Computed values

| Formula | Space group | System | Method | Remark | Result |
|---|---|---|---|---|---|
| C1 Ge1 Nb1 Zr1 | P-3m1 | - | hybrid DFT (HSE06) | - | formation enthalpy -0.80 eV atom⁻¹ |
| Cs2 Pb1 Sb2 | Ibam | - | DFT-LDA | - | average volume per atom 45.1 Å^3/atom |
| Ge1 Rh2 Sb1 | Pmc21 | - | SOGGA11 | - | average volume per atom 17.3 Å^3/atom |
| Ge1 S2 | I-42d | - | DFT (r2SCAN) | - | lowest optical phonon frequency at Γ (imaginary shown as negative) 101.5 cm-1 |
| Ni1 Ta1 W1 | Ima2 | - | hybrid DFT (HSE06) | - | formation enthalpy -0.02 eV atom⁻¹ |
| K1 Li1 Se1 | P4/nmm | under 4.5 GPa | DFT (PBEsol) | - | calculated band-gap energy 3.12 eV |
| Ca1 Cu1 F6 | R-3 | -1.6% isotropic strain within the (0001) plane | DFT (PBEsol) | doubtful: the average over energy may be far from the value at the Fermi level itself, and can even change the other way | density of states within about 0.2 eV of the Fermi energy 0.651 states/eV per atom |
| Au1 Pd2 Zn3 | P4/mmm | - | PET-MAD-S 1.6 (machine-learned potential) | without LO-TO splitting | maximum zone-center phonon frequency (no LO-TO splitting) 194 cm-1 |